DFT results

TlSbO$_{4}$ (space group Cmmm); r2SCAN+rVV10; bulk modulus 157 GPa
AgPd$_{3}$S$_{4}$ (space group Pm$\bar{3}$n); r²SCAN; bulk modulus 114 GPa
Ce3B2N4 (space group Immm); GGA-PBE; bulk modulus 150 GPa
MgAl2GeO6 (space group R3); r²SCAN; bulk modulus 225 GPa
MoAl$_{5}$B$_{2}$C$_{2}$ (space group P$\bar{6}$m2), spin-paired calculation; r²SCAN; bulk modulus 167 GPa
CsPtHg3 (space group Pm-3m); r2SCAN+rVV10; bulk modulus 51 GPa
PaOs (space group Cmcm); r²SCAN; bulk modulus 180 GPa
RbSbTeO$_{6}$ (space group Imma); r²SCAN; bulk modulus 127 GPa